Computed values

Task: estimate the MACE-MPA-0+D3(BJ) (machine-learned potential) result for Cu2O3 (space group Fdd2).
Answer: shear modulus (Hill average) 43.60 GPa, Young's modulus (Hill average) 115.5 GPa, highest zone-centre vibration of the computed cell 544.9 cm⁻¹, Poisson's ratio (Hill average) 0.324, longitudinal speed of sound in a polycrystal 5.419 km/s and transverse speed of sound in a polycrystal 2.765 km/s